- Mg2Zn3STe4 (R3m), +1.5% biaxial strain in the (11-20) plane: DFT (r2SCAN) energy relative to the unstrained structure 3.593 meV atom⁻¹, direction-averaged in-plane stress σip (positive for tension) 1.340 GPa
- MgZnO2 (P-4m2), -1% biaxial strain in the (001) plane: DFT (r2SCAN) energy relative to the unstrained structure 0.856 meV atom⁻¹, direction-averaged in-plane stress σip (positive for tension) -1.151 GPa
- Au2In2Sb (P-3m1), -4.5% uniaxial strain along [11-20]: PET-OMAD-S (machine-learned potential) energy relative to the unstrained structure 2.056 meV atom⁻¹, σ (uniaxial, tension positive) -0.595 GPa
- Ge2Si (P3m1), -2.25% biaxial strain in the (0001) plane: DFT (LDA) energy relative to the unstrained structure 14.01 meV atom⁻¹, direction-averaged in-plane stress σip (positive for tension) -4.800 GPa
- 2H-CSi (P6_3mc, #186), +1.6% biaxial strain in the (11-20) plane: DFT-PBEsol energy relative to the unstrained structure 8.950 meV atom⁻¹, direction-averaged in-plane stress σip (positive for tension) 8.476 GPa
- ordered InAs0.8Sb0.2 (R3m, #160), +1.5% uniaxial strain along [11-20], other dimensions held: DFT (r2SCAN) energy relative to the unstrained structure 1.815 meV atom⁻¹, σ (uniaxial, tension positive) 1.331 GPa
- beta-Sn (I4_1/amd, #141), +1.5% uniaxial strain along [100], other dimensions held: GFN1-xTB (tight binding) (remark: doubtful) energy relative to the unstrained structure -65.16 meV atom⁻¹, σ (uniaxial, tension positive) -10.20 GPa
- ordered Ge0.3Si0.7 (Imm2, #44), +1% uniaxial strain along [010], other dimensions held: r2SCAN+rVV10 energy relative to the unstrained structure 1.191 meV atom⁻¹, σ (uniaxial, tension positive) 1.826 GPa